First-principles data

* Ir(111) (clean surface), O atom (bonded to Mo, and to Ir of the surface) of intact adsorbed MoO2Cl2, surface concentration Γ = 0.98 nm⁻²: r2SCAN+rVV10 (remark: partly dissociated, with a bond stretched by over 18%; at best metastable, as a reacted form is lower) bond length O-Mo 1.80 Å, bond length O-Ir (to the surface) 2.06 Å, height above the adsorbate-free surface's top heavy atom 2.1 Å
* Mo(110) (clean surface), O atom (bonded to Mo, and to 3 Mo of the surface) of intact adsorbed MoO2Cl2, surface concentration Γ = 0.89 nm⁻²: r2SCAN+rVV10 (remark: partly dissociated, with a bond stretched by over 18%; at best metastable, as a reacted form is lower) bond length O-Mo 2.07 Å, shortest bond length O-Mo (to the surface) 2.09 Å, longest bond length O-Mo (to the surface) 2.19 Å, height above the adsorbate-free surface's top heavy atom 1.4 Å